Task: estimate the PBE result for tetragonal SrHfO3.
Answer: computed band gap 4.18 eV
In experiments on SrHfO3 (cubic perovskite, Pm-3m), the band gap is 6.1 eV.

Task: estimate the revPBE result for Nb2Cu (space group P4/mmm, tetragonal).
Answer: volume 18.5 Å³ per atom